A two-dimensional crystal of BiAs₂SbSe₃Te₃ was studied in SevenNet-0+D3(BJ) (machine-learned potential), where its ΔE_mix vs. isostructural 2D Bi₃SbSe₃Te₃ and 2D As₃SbSe₃Te₃ equals 9.497 meV atom⁻¹.